Calculated properties

According to r2SCAN, inverse Heusler GaCoFe₂ has a DOS at EF of 0.69 per eV per atom.

At the r²SCAN shifted to the HSE06 gap level, Cu2GeS3 (Fdd2) shows an index of refraction for a-polarized light (589 nm) of 3.37, an index of refraction along b at a wavelength of 589 nm of 3.68 and an index of refraction along c at a wavelength of 589 nm of 3.44.

At the r2SCAN level, ZnCo₂Mn (No. 44) shows a m(Mn) of 3.52 μ_B and a m(Zn) of -0.06 μ_B.

At the r²SCAN+rVV10 level, Zn₂SrBa₂Ge₂ (No. 166) shows an average Bader charge of Ba of 0.80 e, an average Bader charge of Sr of 1.39 e, an average Bader charge of Zn of -0.20 e and an average Bader charge of Ge of -1.23 e.

According to r²SCAN+U+rVV10, FeCeCl₆ (No. 12) has a maximum spin moment within an atomic sphere of 3.64 μ_B.

At the r²SCAN+U level, NiInF6 (P-1) shows a spontaneous magnetization of 0.12 T.

At the r2SCAN level, Mn₂TeSe₂ (No. 71) shows a C11 of 83.6 GPa, a C12 of 24.3 GPa, a C13 of 26.9 GPa, a C22 of 116 GPa, a C23 of 27.5 GPa and a C33 of 48.4 GPa.

According to r2SCAN, the 121Sb Mössbauer spectrum of Fe₈Ni₃Ba₂Sb₂O₂₂ (No. 12) has a Sb IS vs. InSb of 7.44 mm/s, an electric quadrupole interaction parameter eQV_zz for antimony of -1.20 mm/s, a Vzz(Sb) of 2.73 ×10²¹ V/m² and an antimony electric field gradient (EFG) asymmetry parameter of 0.52.